DFT results

At the r2SCAN+rVV10 level, CuCrP₂S₆ (P2₁/c, No. 14) shows a net spin moment of 0.00 μ_B/atom.
At the r2SCAN+rVV10 level, cesium potassium uranium telluride (Cs₂KUTe₄) (P2/m, No. 10) shows a net spin moment of 0.00 μ_B/atom.